Simulation summary

Ca$_2$HfTiP$_4$ [P2/m] / DFT-r2SCAN / stiffness coefficient c$_{44}$: 72.2 GPa / stiffness coefficient c$_{55}$: 71.6 GPa / stiffness coefficient c$_{66}$: 58.9 GPa / stiffness coefficient c$_{15}$: -22.4 GPa / stiffness coefficient c$_{25}$: 22.9 GPa / stiffness coefficient c$_{35}$: 0.1 GPa
Rb$_3$CeP$_2$Se$_8$ [P2$_1$/c] / r²SCAN+rVV10 / magnetic moment: 0.00 Bohr magnetons per atom
Pu$_7$SeBr$_{12}$ [R$\bar{3}$] / r²SCAN+U / mean Bader basin volume V$_{Bader}$ of Pu: 24.4 Å3 / mean Bader basin volume V$_{Bader}$ of Se: 31.4 Å3 / mean Bader basin volume V$_{Bader}$ of Br: 40.5 Å3
Ag$_8$SeF$_6$ [R$\bar{3}$] / DFT-r2SCAN (remark: elastically unstable) / stiffness coefficient c$_{11}$: 76.9 GPa / stiffness coefficient c$_{12}$: 70.1 GPa / stiffness coefficient c$_{13}$: 64.3 GPa / stiffness coefficient c$_{33}$: 67.4 GPa / stiffness coefficient c$_{44}$: 1.5 GPa / stiffness coefficient c$_{14}$: -1.0 GPa
AuIrS2 [C2/c] / r²SCAN shifted to the HSE06 gap / refractive index n$_b$ at 589 nm: 3.99 / n at 589 nm along the indicatrix axis 28° from the crystallographic c axis: 4.19 / RI at 589 nm (vibration direction 11° from a): 4.74
MgIn2TiO6 [R3] / DFT-r2SCAN / calculated VBM–CBM gap: 3.35 eV
Rh$_2$CoGa [Fm$\bar{3}$m] / r²SCAN with spin–orbit coupling / spin magnetization μ₀M: 0.66 T
HfMnAu4 [C2/m] / DFT-r2SCAN / minimum manganese–gold bond distance d$_{min}$: 2.82 Å / smallest gold–gold separation d$_{min}$: 2.84 Å / minimum hafnium–gold bond distance d$_{min}$: 2.86 Å
Hf$_2$PdPt$_5$ [Pbam] / DFT-r2SCAN / electronic DOS at the Fermi energy: 0.059 per eV per atom
Lu$_3$TaO$_7$ [C222$_1$] / DFT-r2SCAN / electron effective mass along the c axis: 0.89 m0 / electron m* (∥ b): 2.9 m0 / electron effective mass along the a axis: 4.0 m0
Cr3(PO4)4 [Cccm] / r²SCAN+U+rVV10 / saturation magnetization: 0.22 T / electron spin polarisation at ε$_F$: 100 %
CrNi$_5$Sb [P4/mmm] / DFT-r2SCAN / optical reflectivity R at 450 nm: 60 % / optical reflectivity R at 550 nm: 65 % / optical reflectivity R at 633 nm: 68 % / optical reflectivity R at 650 nm: 68 %
Ba2CeNpS6 [P21/c] / r²SCAN+rVV10 / site-resolved magnetic moment (Ce): 0.05 Bohr magnetons / site-resolved magnetic moment (Np): 2.88 Bohr magnetons
Nb$_4$SnGeB$_2$ [P$\bar{6}$m2] / DFT-r2SCAN / ε$_2$ at 3 eV excluding the intraband (Drude) term: 18 / ε$_2$ at 5 eV excluding the intraband (Drude) term: 14
Ce$_4$Rh$_4$Si$_3$ [C2/c] / DFT-r2SCAN / stiffness coefficient c$_{44}$: 45.7 GPa / stiffness coefficient c$_{55}$: 40.3 GPa / stiffness coefficient c$_{66}$: 35.9 GPa / stiffness coefficient c$_{15}$: -10.2 GPa / stiffness coefficient c$_{25}$: 18.0 GPa / stiffness coefficient c$_{35}$: -6.1 GPa
C12H8MnN8 [P21] / r²SCAN+rVV10 / 1s orbital population per H atom (occupied states): 0.6 / occupied H 1s band centre relative to the VBM: -6.87 eV
TiTeSe [C2/m] / DFT-HSE06 / calculated VBM–CBM gap: 0.00 eV
YSeS [Immm] / r²SCAN shifted to the HSE06 gap / calculated onset–gap separation (E$_{onset}$ − E$_{gap}$): 0.73 eV / direct absorption edge (α = 10 μm⁻¹): 3.39 eV / α at 589 nm (direct transitions only): 1.2 per μm / ideal PCE at 0.5 μm absorber thickness (direct transitions only): 12.7 %
Sc$_6$NiSe$_2$ [P$\bar{6}$2m] / DFT-r2SCAN / 3d orbital population per Sc atom (occupied states): 2.0 / occupied Sc 3d band centre relative to E$_F$: -1.50 eV / 3d orbital population per Ni atom (occupied states): 8.8 / occupied Ni 3d band centre relative to E$_F$: -2.44 eV / 4p orbital population per Se atom (occupied states): 4.7 / occupied Se 4p band centre relative to E$_F$: -5.11 eV
Sc$_2$CrInC [P4/mmm] / DFT-r2SCAN / stiffness coefficient c$_{11}$: 243 GPa / stiffness coefficient c$_{12}$: 30.2 GPa / stiffness coefficient c$_{13}$: 52.9 GPa / stiffness coefficient c$_{33}$: 203 GPa / stiffness coefficient c$_{44}$: 85.8 GPa / stiffness coefficient c$_{66}$: 65.6 GPa
Na$_2$Mn(SeO$_4$)$_2$·2H$_2$O [P2$_1$/c] / DFT-HSE06 / calculated minimum direct band gap: 4.13 eV
C$_{10}$H$_9$N$_3$O$_2$S [P$\bar{1}$] / r²SCAN+rVV10 / calculated minimum direct band gap: 3.13 eV
EuGeS$_3$ [P$\bar{1}$] / r²SCAN+rVV10 shifted to the HSE06 gap / calculated onset–gap separation (E$_{onset}$ − E$_{gap}$): 0.04 eV / direct absorption edge (α = 10 μm⁻¹): 1.98 eV / α at 589 nm (direct transitions only): 23 per μm / ideal PCE at 0.5 μm absorber thickness (direct transitions only): 24.4 %
Sr$_2$CaCu$_3$O$_6$ [P4/mmm] / DFT-r2SCAN / G-modulus: 46.8 GPa / Young's modulus: 122 GPa / lateral contraction ratio ν: 0.30 / crystal density: 5.11 g/cm3 / bulk modulus: 98.3 GPa / elastic anisotropy index Aᵁ: 1.8